Computed values

LDA run on Si-substituted polar orthorhombic HfO2 (6.25% of cation sites) with plane-by-plane dopant filling of adjacent cation planes normal to the Pca2_1 c axis, zero external stress, Hf30Si2O64 periodic cell, one domain, index 1 for the long axis and 3 for the polar axis, pointing along P relative to fluorite (remark: not checked against measurements) finished: clamped-film piezoelectric coefficient d33,f along c = -3.43 pm/V
LDA run on Pca2₁ ZrO2 with 12.5% Yb on cation sites, compensated by vacancies on 3.12% of O sites, 0 GPa, Zr28Yb4O62 quasirandom supercell, single configuration, single domain, 1-axis on the long axis, 3-axis on the polarization vector as defined from cubic fluorite (remark: not checked against measurements; the polar phase is strongly distorted; functionals disagree widely; the atoms moved further after the cell was relaxed, which leaves some stress) finished: clamped-film piezoelectric coefficient d33,f along c = 2.62 pm/V
PBEsol run on polar orthorhombic (Pca21) HfO2 with Ba on 3.12% of the cation sites and compensating vacancies on 1.56% of the O sites, (111) film at 0% biaxial strain, one quasi-random Hf31BaO63 cell, single domain, axis 1 the long one and 3 along the polarization as counted from fluorite (remark: not checked against measurements) finished: clamped-film piezoelectric coefficient d33,f along the film normal = -2.29 pm/V
PBEsol run on nitrogen-doped polar orthorhombic Hf0.5Zr0.5O2 (space group Pca2_1), N on 3.12% of anion sites, compensating V_O on 1.56% of O sites, biaxially strained (0%) (001) film, one Hf16Zr16O61N2 special quasi-random supercell, monodomain state, direction 1 the long axis and direction 3 the polar axis, with P measured from fluorite (remark: not checked against measurements) finished: clamped-film piezoelectric coefficient d33,f along the film normal = -2.85 pm/V
r2SCAN+rVV10 run on Pca2₁ HfO2 with 6.25% Sr on cation sites, compensated by vacancies on 3.12% of O sites, biaxially strained (+2%) (001) film, one Hf30Sr2O62 special quasi-random supercell, monodomain state, direction 1 the long axis and direction 3 the polar axis, with P measured from fluorite (remark: not checked against measurements) finished: clamped-film piezoelectric coefficient d33,f along the film normal = -6.04 pm/V
r2SCAN run on wurtzite ZnO with Be on 25% of the cation sites, (0001) film at -2% biaxial strain, one quasi-random Zn36Be12O48 cell, single domain (remark: the same calculation in r2SCAN+rVV10 missed its lab check; linear only in small strains) finished: clamped-film piezoelectric coefficient d33,f along the film normal = 2.21 pm/V
LDA run on Gd-doped wurtzite AlN with Gd on 33.3% of cation sites, (0001) film, -2% biaxial strain, one Al32Gd16N48 SQS, single-domain (remark: the same calculation in r2SCAN+rVV10 missed its lab check) finished: clamped-film piezoelectric coefficient d33,f along the film normal = 5.53 pm/V
PBEsol run on AlN (wurtzite), Zn content 16.7% and Zr content 16.7% of cation sites, (0001) film, +3% biaxial strain, one Al32Zn8Zr8N48 SQS, single-domain (remark: the same calculation in r2SCAN+rVV10 missed its lab check) finished: clamped-film piezoelectric coefficient d33,f along the film normal = 17.14 pm/V
PBEsol run on wurtzite Al0.67Sc0.33N with Ga on 16.7% of the cation sites, (0001) film at 0% biaxial strain, one quasi-random Al24Sc16Ga8N48 cell, single domain (remark: the same calculation in r2SCAN+rVV10 missed its lab check) finished: clamped-film piezoelectric coefficient d33,f along the film normal = 12.33 pm/V
PBEsol run on Pca21-phase HfO2 doped with 6.25% Al and 3.12% Si (cation-site basis) and containing 1.56% compensating O vacancies (O-site basis), 0 GPa, Hf29Al2SiO63 quasirandom supercell, single configuration, single domain, 1-axis on the long axis, 3-axis on the polarization vector as defined from cubic fluorite (remark: not checked against measurements) finished: clamped-film piezoelectric coefficient d33,f along c = -4.54 pm/V
LDA run on Pca2₁ Hf0.5Zr0.5O2 with an uncompensated oxygen-vacancy concentration of 1.56% of the O sublattice, biaxially strained (-2%) (111) film, one Hf16Zr16O63 special quasi-random supercell, monodomain state, direction 1 the long axis and direction 3 the polar axis, with P measured from fluorite (remark: not checked against measurements) finished: clamped-film piezoelectric coefficient d33,f along the film normal = -3.34 pm/V
r2SCAN run on wurtzite GaN with Y on 16.7% of the cation sites, (0001) film at -1% biaxial strain, one quasi-random Ga40Y8N48 cell, single domain (remark: the same calculation in r2SCAN+rVV10 missed its lab check) finished: clamped-film piezoelectric coefficient d33,f along the film normal = 3.59 pm/V
LDA run on polar o-ZrO2 co-doped on the cation sublattice with Y (6.25%) and Ta (6.25%), biaxially strained (-2%) (001) film, one Zr28Y2Ta2O64 special quasi-random supercell, monodomain state, direction 1 the long axis and direction 3 the polar axis, with P measured from fluorite (remark: not checked against measurements) finished: clamped-film piezoelectric coefficient d33,f along the film normal = -3.08 pm/V
r2SCAN+rVV10 run on oxygen-doped wurtzite Al0.75Sc0.25N (6.25% of the anion sites) with 2.08% compensating cation vacancies, (0001) film, +3% biaxial strain, one Al35Sc12N45O3 SQS, single-domain (remark: this method missed its lab check) finished: clamped-film piezoelectric coefficient d33,f along the film normal = 16.52 pm/V
r2SCAN run on polar orthorhombic (Pca21) ZrO2 with Ti on 6.25% of the cation sites, (001) film at +1% biaxial strain, one quasi-random Zr30Ti2O64 cell, single domain, axis 1 the long one and 3 along the polarization as counted from fluorite (remark: not checked against measurements) finished: clamped-film piezoelectric coefficient d33,f along the film normal = -5.49 pm/V
r2SCAN run on Hf-doped wurtzite Al0.75Sc0.25N with Hf on 6.25% of cation sites and charge-compensating vacancies on 2.08% of cation sites, (0001) film, +2% biaxial strain, one Al32Sc12Hf3N48 SQS, single-domain (remark: the same calculation in r2SCAN+rVV10 missed its lab check; functionals disagree widely) finished: clamped-film piezoelectric coefficient d33,f along the film normal = 17.95 pm/V
LDA run on Y-doped wurtzite GaN with Y on 8.33% of cation sites, (0001) film, +1% biaxial strain, one Ga44Y4N48 SQS, single-domain (remark: the same calculation in r2SCAN+rVV10 missed its lab check) finished: clamped-film piezoelectric coefficient d33,f along the film normal = 4.21 pm/V
LDA run on Pca2₁ ZrO2 with 6.25% Ga on cation sites, compensated by vacancies on 1.56% of O sites, biaxially strained (-3%) (001) film, one Zr30Ga2O63 special quasi-random supercell, monodomain state, direction 1 the long axis and direction 3 the polar axis, with P measured from fluorite (remark: not checked against measurements; functionals disagree widely) finished: clamped-film piezoelectric coefficient d33,f along the film normal = -0.74 pm/V
PBEsol run on Pca2₁ HfO2 with 6.25% Y on cation sites, compensated by vacancies on 1.56% of O sites, biaxially strained (+3%) (001) film, one Hf30Y2O63 special quasi-random supercell, monodomain state, direction 1 the long axis and direction 3 the polar axis, with P measured from fluorite (remark: not checked against measurements) finished: clamped-film piezoelectric coefficient d33,f along the film normal = -8.61 pm/V
LDA run on wurtzite GaN with Lu on 33.3% of the cation sites, (0001) film at -3% biaxial strain, one quasi-random Ga32Lu16N48 cell, single domain (remark: the same calculation in r2SCAN+rVV10 missed its lab check) finished: clamped-film piezoelectric coefficient d33,f along the film normal = 3.08 pm/V
PBEsol run on Pca2₁ Hf0.5Zr0.5O2 with 3.12% Ca on cation sites, compensated by vacancies on 1.56% of O sites, biaxially strained (0%) (111) film, one Zr16Hf15CaO63 special quasi-random supercell, monodomain state, direction 1 the long axis and direction 3 the polar axis, with P measured from fluorite (remark: not checked against measurements) finished: clamped-film piezoelectric coefficient d33,f along the film normal = -2.02 pm/V
LDA run on Pca2₁ ZrO2 with 3.12% Ba on cation sites, compensated by vacancies on 1.56% of O sites, biaxially strained (0%) (001) film, one Zr31BaO63 special quasi-random supercell, monodomain state, direction 1 the long axis and direction 3 the polar axis, with P measured from fluorite (remark: not checked against measurements) finished: clamped-film piezoelectric coefficient d33,f along the film normal = -5.18 pm/V
PBEsol run on B-doped wurtzite Al0.75Sc0.25N with B on 8.33% of cation sites, (0001) film, -2% biaxial strain, one Al32Sc12B4N48 SQS, single-domain (remark: the same calculation in r2SCAN+rVV10 missed its lab check) finished: clamped-film piezoelectric coefficient d33,f along the film normal = 6.79 pm/V
r2SCAN run on AlN (wurtzite), Mg content 8.33% and Si content 8.33% of cation sites, (0001) film, -3% biaxial strain, one Al40Mg4Si4N48 SQS, single-domain (remark: the same calculation in r2SCAN+rVV10 missed its lab check) finished: clamped-film piezoelectric coefficient d33,f along the film normal = 2.10 pm/V
LDA run on Sc-doped wurtzite AlN with Sc on 27.1% of cation sites, (0001) film, 0% biaxial strain, one Al35Sc13N48 SQS, single-domain (remark: not checked against measurements) finished: clamped-film piezoelectric coefficient d33,f along the film normal = 11.24 pm/V
r2SCAN+rVV10 run on polar orthorhombic (Pca21) ZrO2 with Be on 3.12% of the cation sites and compensating vacancies on 1.56% of the O sites, (111) film at -2% biaxial strain, one quasi-random Zr31BeO63 cell, single domain, axis 1 the long one and 3 along the polarization as counted from fluorite (remark: not checked against measurements) finished: clamped-film piezoelectric coefficient d33,f along the film normal = -3.54 pm/V
r2SCAN run on Pca2₁ HfO2 with 6.25% Gd on cation sites, compensated by vacancies on 1.56% of O sites, biaxially strained (-3%) (111) film, one Hf30Gd2O63 special quasi-random supercell, monodomain state, direction 1 the long axis and direction 3 the polar axis, with P measured from fluorite (remark: not checked against measurements) finished: clamped-film piezoelectric coefficient d33,f along the film normal = -5.07 pm/V
PBEsol run on wurtzite AlN with Mg on 8.33% of the cation sites and Hf on 8.33% of the cation sites, (0001) film at 0% biaxial strain, one quasi-random Al40Mg4Hf4N48 cell, single domain (remark: the same calculation in r2SCAN+rVV10 missed its lab check) finished: clamped-film piezoelectric coefficient d33,f along the film normal = 7.17 pm/V
PBEsol run on wurtzite GaN with Zn on 16.7% of the cation sites and Zr on 16.7% of the cation sites, (0001) film at 0% biaxial strain, one quasi-random Ga32Zn8Zr8N48 cell, single domain (remark: the same calculation in r2SCAN+rVV10 missed its lab check) finished: clamped-film piezoelectric coefficient d33,f along the film normal = 7.24 pm/V
LDA run on B-doped wurtzite Al0.67Sc0.33N with B on 8.33% of cation sites, (0001) film, +1% biaxial strain, one Al28Sc16B4N48 SQS, single-domain (remark: the same calculation in r2SCAN+rVV10 missed its lab check) finished: clamped-film piezoelectric coefficient d33,f along the film normal = 19.48 pm/V
r2SCAN+rVV10 run on AlN (wurtzite), Mg content 16.7% and Hf content 16.7% of cation sites, (0001) film, 0% biaxial strain, one Al32Mg8Hf8N48 SQS, single-domain (remark: this method missed its lab check) finished: clamped-film piezoelectric coefficient d33,f along the film normal = 10.22 pm/V
PBEsol run on wurtzite GaN with B on 4.17% of the cation sites, (0001) film at -1% biaxial strain, one quasi-random Ga46B2N48 cell, single domain (remark: the same calculation in r2SCAN+rVV10 missed its lab check) finished: clamped-film piezoelectric coefficient d33,f along the film normal = 1.45 pm/V